First-principles data

indium gallium zinc oxide (InGaZnO4) (P2/m), W replacing In, Ga and Zn ordered in rows, charge +2, spin 1/2, on the In site with 6 O at a mean 2.19 Å, about Ci symmetry, nucleus: Zn with 4 O at 1.96 to 2.06 Å, 3.58 Å from the atom with the most spin, mean of 2 alike
functional: HSE
remark: sensitive to the k-mesh; the isotropic part lacks core polarization
principal component of A(⁶⁷Zn) with the smallest absolute value: 4.03 MHz
⁶⁷Zn HFC tensor eigenvalue of intermediate magnitude: 4.07 MHz
⁶⁷Zn A-tensor principal value (largest by magnitude): 4.90 MHz

wurtzite ZnO (P63mc), Ag on Zn's site next to a vacancy of O, charge +2, spin 1/2, about Cs symmetry, nucleus: Zn with 4 O at 1.96 to 2.01 Å, 3.28 Å from the atom with the most spin, mean of 2 alike
functional: HSE
remark: the isotropic part lacks core polarization
principal component of A(⁶⁷Zn) with the smallest absolute value: -4.79 MHz
⁶⁷Zn HFC tensor eigenvalue of intermediate magnitude: -5.09 MHz
⁶⁷Zn A-tensor principal value (largest by magnitude): -6.39 MHz